DFT results

Ga5As2Sb3 [R3m], under biaxial strain of -1% in the (0001) plane
functional: GGA-PBEsol
calculated bandgap energy: 0.0 eV

zinc-blende ZnS [F-43m], under biaxial strain of +2% in the (001) plane
functional: HSE06@PBE
calculated bandgap energy: 3.2 eV
experiment: unstrained ZnS (sphalerite, F-43m): band gap 3.6 eV (at Γ)

Pb2TiSnO6 [P4mm], ε_[110] = +1%, uniaxial
functional: PBEsol0
calculated bandgap energy: 2.9 eV

trigonal K3NaSe2O8
functional: GGA-PBEsol
calculated bandgap energy: 3.8 eV